Calculated properties

Q: What does r2SCAN give for NiMg5 (space group Pmma)?
A: The plasma frequency is 5.10 eV, the rms Fermi velocity is 7.01 ×10⁵ m/s, the resistivity times mean free path is 14.0 ×10⁻¹⁶ Ω m², the lowest plasma frequency is 5.02 eV, the highest plasma frequency is 5.22 eV and the resistivity times mean free path along best axis is 13.6 ×10⁻¹⁶ Ω m².